Computed values

NbSiSb in P4/nmm; DFT (r2SCAN); ρ(300 K): 18.8 μΩ·cm